Computed values

Ga6AlP2As5 in Cm, Sb on the P site (Sb_P) (next to 1 Al and 3 Ga), 1/6 substitution; HSE; computed largest gap near EF: 1.772 eV; computed gap between the highest occupied and lowest unoccupied levels: 1.772 eV
Cs2RbAsF6 in Fm-3m, Si substituting for As, 1 in 4; HSE; computed largest gap near EF: 5.495 eV; computed gap between the highest occupied and lowest unoccupied levels: 0.000 eV
SrPd2S4 in P2_1/m, neutral Sr vacancy defect (v_Sr), supercell size: 28 atoms; MGGAC; computed largest gap near EF: 1.146 eV; computed gap between the highest occupied and lowest unoccupied levels: 0.000 eV
WMoSSe3 in Pmm2, P on the S site (P_S), 1/8 substitution; DD-PBE0 (remark: doubtful: the k-mesh, or the interpolation on it, may be too coarse); computed largest gap near EF: 0.790 eV; total spin moment per cell: 1 μB; highest spin moment of any atom: 0.098 μB
SrAgVO4 in P2_1/m, neutral Ag vacancy defect (Va_Ag), supercell size: 28 atoms; DSH; computed largest gap near EF: 3.978 eV; computed gap between the highest occupied and lowest unoccupied levels: 0.474 eV; total spin moment per cell: 1 μB; highest spin moment of any atom: 0.241 μB
ferroelectric lithium metaniobate, Si on the Li site (Si_Li), 1/8 substitution; PBEsol0; computed largest gap near EF: 3.791 eV; total spin moment per cell: 3 μB; highest spin moment of any atom: 0.408 μB; vs experiment: undoped LiNbO3 (R3c): optical gap 3.8 eV (single crystal, onset of fundamental absorption, approximate)
H6PNO4 in I-42d, C substituting for N, 1 in 4; PBE0 (remark: doubtful: the run may have ended in a false, metastable or unconverged electronic or spin state); computed largest gap near EF: 6.307 eV; computed gap between the highest occupied and lowest unoccupied levels: 0.000 eV; vs experiment: undoped H6PNO4 (I-42d): optical gap 6.8 eV (approximate one-photon absorption edge)
In5Al2N2P5 in Imm2; revPBE0; computed largest gap near EF: 1.230 eV; computed gap between the highest occupied and lowest unoccupied levels: 1.230 eV
AlB2N3 in P6_3mc, Si on the Al site (Si_Al), doped with 25% silicon; GGA-PBEsol (remark: doubtful: the moment doesn't fit the electron count, so bands are partly filled on this k-mesh); computed largest gap near EF: 1.966 eV; computed gap between the highest occupied and lowest unoccupied levels: 0.000 eV
Sn2Ge4SeTe5 in P3m1; LDA; computed largest gap near EF: 0.373 eV; computed gap between the highest occupied and lowest unoccupied levels: 0.373 eV
BiSF in Pnma, neutral H interstitial defect (H_i), supercell size: 24 atoms; vdW-DF2; computed largest gap near EF: 1.819 eV; computed gap between the highest occupied and lowest unoccupied levels: 0.000 eV
Al5P3As2 in Cm, Sb substituting for P (site 2 of 3), 1 in 15; GGA-PBEsol; computed largest gap near EF: 1.261 eV; computed gap between the highest occupied and lowest unoccupied levels: 1.261 eV